Calculated properties

r2SCAN+rVV10 predicts that ScCrTe4 [Imma] has a DOS at EF with SOC of 0.37 per eV per atom.
r2SCAN meta-GGA gives CuAuSbTe [No. 166] a DOS at EF with SOC of 0.47 per eV per atom.